Simulation summary

N vacancy complexed with added fluorine near the interface of a Si3N4 film with its Si(001) substrate, 0.3 Å into the amorphous Si3N4 from interface 1; r²SCAN (remark: one site in one model; the defect moves or rebonds away from this site; includes a wider rearrangement of the stack; its depth differs with its charge; the same calculation in HSE06 missed its lab check); transition level above valence band of Si (+1/0): 0.31 eV
amorphous InGaZnO4 of low density (4.75 g/cm³), O atom (neighbours Zn at 1.84 Å (which has 3 O), Zn at 1.85 Å (4 O), Zn at 1.96 Å (4 O)), defect-free, quenched sample 6, 1 eV broadening, energy scale calibrated to ZnO's measured peak; r2SCAN with half a core hole (remark: not checked against measurements; a learned potential made the glass); peak cross-section of the O K-edge absorption (1st of 2 peaks): 0.98 Mb; peak cross-section of the O K-edge absorption (2nd of 2 peaks): 0.81 Mb
amorphous mixed oxide of indium, gallium and zinc in the atomic proportions 1:1:2, O atom (bonded to 1 In and 2 Ga; 2.29 Å from the defect) at an O vacancy holding one H (charge -1; as H on metal; the missing O was bonded to 1 In, 1 Ga and 2 Zn; nearest metals In at 1.6 Å, Ga at 1.6 Å, Zn at 2.5 Å, Ga at 2.9 Å and Zn at 2.9 Å); r²SCAN (remark: such values missed their lab check; a learned potential made the glass; metals trap two of the electrons, and in HSE06 such forms are almost never as stable as charge +1); quadrupole coupling C_Q of ¹⁷O: 5.40 MHz; field-gradient asymmetry η: 0.40
trigonal α-quartz SiO2 (0001), bare and siloxane-reconstructed, then loaded with HCl at 0.7 per square nanometre, recoil ejection of Cl from the surface, kick along the outward normal to the Cl atom, which has 1 Cl-Si bond to the surface and is outermost, 1.44 nm² cell at 0 K, one trajectory after a recoil of 6.191 eV; r2SCAN molecular dynamics; kinetic energy of the Cl along the normal (at 10.3 fs): 4.70 eV; kinetic energy of the Cl along the normal (at 20.8 fs): 3.06 eV; kinetic energy of the Cl along the normal (at 34.3 fs): 1.73 eV; kinetic energy of the Cl along the normal (at 52.3 fs): 1.04 eV; kinetic energy of the Cl along the normal (at 76.3 fs): 0.65 eV; kinetic energy of the Cl along the normal (at 104.8 fs): 0.47 eV
Co(0001) surface reaction of Me-amd* with O* to CH3NC(CH3)NCH2* + OH*, Me-amd: N,N'-dimethylacetamidinate; optB88-vdW//rev-vdW-DF2 (remark: not checked against measurements); reaction energy (each species adsorbed separately): 0.28 eV
wurtzite AlN in P63mc, B on Al's site next to Y on Al's site, charge -1, spin 1/2, about Cs symmetry, nucleus: Al with 4 N at 1.85 to 1.90 Å, 4.6 Å from the atom with the most spin; r2SCAN on HSE06 geometries; quadrupole coupling eQVzz/h of ²⁷Al: 2.40 MHz; net spin on the atom (in its Voronoi cell): 0.007 electrons
Ge–Ge bond oxidation in GeH(GeH3)(OH)-GeH3 (a germanium cluster model) by H2SO5 in aqueous solution, 3 further explicit waters, etchant at 1 mol/L, its parts already together, multistep oxidation; ωB97M-V/SMD//B3LYP-D4 (remark: this method missed its lab check; no saddle was found, so a constrained structure stands in for it); electronic energy of the first transition state relative to the separated reactants (Ge-O forms): -28.2 kJ/mol
the gas-phase protolysis MoOF4 + (CH3)3CNH2 → MoO((CH3)3CNH)F3 + HF; ωB97M-V//ωB97X-D3(BJ) (remark: this method missed its lab check on activation energies); activation enthalpy at 298 K (from separated reactants, singlet path): 20.3 kJ/mol
bond-breaking attack by aqueous HF, with H3O⁺ present, on the Zr–O bond of the Zr-silicate model cluster Zr(OH)3–OSi(OH)3, 3 further explicit waters, etchant at 1 mol/L, its parts already together, a path on which the metal first binds the new group; ωB97M-V/SMD//B3LYP-D4 (remark: this method missed its lab check; includes the metal's uptake of water; the metal may hold too few waters; forms with a further bridge, which can be much lower, were left out); electronic energy of the second transition state relative to the separated reactants (3 H transfers): -158.8 kJ/mol; electronic energy of the third transition state relative to the separated reactants (Zr-O breaks): -166.3 kJ/mol
oxidative attack of ClO⁻ on the Si–Si bond of the SiF3–SiH3 cluster model of Si in water, 3 further explicit waters, etchant at 1 mol/L, a second alternative to the lowest path found, multistep oxidation; DLPNO-CCSD(T)/CBS//B3LYP-D4 plus ωB97M-V/SMD solvation (remark: this method missed its lab check; rough, as a constrained structure stands in for a saddle; only the oxidant's O transfer was searched, and its Cl transfer may be much faster); Gibbs energy barrier at 25 °C (largest rise from the reactants or any minimum reached first): 63.2 kJ/mol
monoclinic O2Zr, Mg_Zr-Ti_Zr, charge -2; r²SCAN (remark: such values missed their lab check, which had only other elements); initial-state Zr 3d binding-energy shift from the perfect crystal (one atom 2.7 Å from the defect's centre): -0.41 eV; initial-state Zr 3d binding-energy shift from the perfect crystal (one atom 4.3 Å from the defect's centre): -0.44 eV
wurtzite GaN in P63mc, #186, Cd_Ga-Sc_Ga, charge 0, spin 1/2, about Cs symmetry, nucleus: Ga with 4 N at 1.94 to 1.95 Å, 4.37 Å from the atom with the most spin, mean of 2 alike; HSE (remark: the isotropic part lacks core polarization); principal ⁶⁹Ga hyperfine value (smallest in size): -9.39 MHz; principal ⁶⁹Ga hyperfine value (middle in size): -11.6 MHz; principal ⁶⁹Ga hyperfine value (largest in size): -11.9 MHz
clean (10-10) surface of wurtzite ZnO, N atom (in FN; bonded to F, and to O of the surface) of reacted NF3 (split into FN (on O) and 2 × F (on Zn)), coverage 0.75 per nm²; HSE06 ΔSCF on r2SCAN+rVV10 geometries (remark: not checked against measurements; other products may be lower; less sure, as electrons probably drifted into a level that the hole pulls down; functionals disagree widely); core-level N 1s binding-energy shift (relative to N bonded to 3 F in gaseous NF3): -5.53 eV
overall reaction 2 Ni(CH2CHCH2)2(g) + 3 SiH2Cl2(g) ⟶ Ni2Si(s) + 2 SiHCl3(g) + 4 CH3CHCH2(g); ωB97M(2) with measured sublimation enthalpies and rev-vdW-DF2's formation energy of the solid (remark: the same calculation in ωB97M-V missed its lab check); reaction enthalpy at 298 K: -2.89 eV
beta-Ga2O3, Sb_Ga center, charge +1, spin 1/2, on the Ga site with 6 O at a mean 2.00 Å, about Cs symmetry, nucleus: Ga with 4 O at 1.82 to 1.86 Å, 3.37 Å from the atom with the most spin, mean of 2 alike; HSE (remark: this charge is never the stable one; the isotropic part lacks core polarization); isotropic ⁶⁹Ga hyperfine coupling a: 37.3 MHz; axial ⁶⁹Ga hyperfine coupling b (A∥ = a + 2b): 1.90 MHz
amorphous GeSe, reaction Ge-Se + HCl → Ge-Cl + H-Se of one molecule with one Ge-Se bond, at one 2.4 Å bond picked as typical, with the attacked Ge bonded to 4 Se, and the leaving Se to 2 Ge at an angle of 98° to the bond; transition-state theory on r2SCAN+rVV10 (remark: not checked against measurements; a learned potential made the glass; the highest of 2 saddles; rough, as the saddle's unstable mode wasn't resolved; a higher saddle may lie on the way; no tunnelling or back reaction); log10 of the prefactor in s⁻¹ (including the zero-point term, 25 °C): 12.6; log10 of the rate constant in s⁻¹ (once the molecule is beside the bond, 400 °C): 6.8; log10 of the rate per bond in s⁻¹ (in equilibrium with the gas at 1 bar, 400 °C): -1.8; log10 of the prefactor in s⁻¹ (including the zero-point term, 400 °C): 12.6; log10 of the rate constant in s⁻¹ (once the molecule is beside the bond, 900 °C): 9.3; log10 of the rate per bond in s⁻¹ (in equilibrium with the gas at 1 bar, 900 °C): 1.4